Simulation summary

Calculations on the second transition state in the aqueous cleavage of the Sn-N bond of SnF3-NHSn(OH)3 (a cluster model of the oxidised surface of a nitride of Sn) by HF2⁻ (3 further explicit waters, etchant at 1 mol/L, a path on which the metal first binds the new group; at this point: Sn-F forms, Sn-O breaks and H transfer) with B3LYP-D4/C-PCM yield a Sn–N(leaving group) distance of 2.152 Å, a magnitude of the imaginary vibrational frequency of 133 cm⁻¹, a length of the partially formed Sn-F bond of 2.503 Å and a forming bond–leaving group bond angle of 68 deg.
With ωB97X-D3(BJ), we obtain for the reaction of Sn(N(CH$_{3}$)$_{2}$)4 with Al(CH$_{3}$)$_{3}$ in the gas phase to give Sn(N(CH$_{3}$)$_{2}$)3(CH$_{3}$) and Al(N(CH$_{3}$)$_{2}$)(CH$_{3}$)$_{2}$ a d(Sn-N) for the reacting bond of reactant 1 of 2.01 Å, a first-reactant Mayer bond order for the Sn–N bond that undergoes reaction of 0.87, a q$_{Hirshfeld}$(Sn) in the first reactant of 0.66 e, a R_Al–C (reacting bond in reactant 2) of 1.96 Å, a Mayer bond order of the reacting Al-C bond in the second reactant of 1.05 and a net atomic charge of Al in the second reactant from Hirshfeld analysis of 0.59 e.